When TaCu3 (Fm-3m, #225) is calculated with TM, the ΔHf is 0.12 eV per atom.
We ran vdW-DF-cx on ZrAgInSn (Pmmm) and found that its ΔHf is -0.32 eV per atom.
We ran rev-vdW-DF2 on AlGa3TeSe2S (Pm) (remark: doubtful: it includes the strain energy of another functional's geometry) and found that its ΔHf is -0.56 eV per atom.
We ran r2SCAN meta-GGA on LaNiSiN (P4/nmm, #129) and found that its ΔHf is -1.20 eV per atom.
We ran r2SCAN meta-GGA on Hf6ZnAg5 (Cmm2) and found that its ΔHf is -0.11 eV per atom.
We ran DFT (PBEsol) on Ga3In2As4Sb (R3m, #160) and found that its ΔHf is -0.17 eV per atom.
When Zr2SiGe (Pmn21, #31) is calculated with r2SCAN+SOC, the ΔHf is -0.93 eV per atom.
When ZnBiP (I212121, #24) is calculated with vdW-DF3-opt2 (remark: doubtful: it includes the strain energy of another functional's geometry), the ΔHf is 0.05 eV per atom.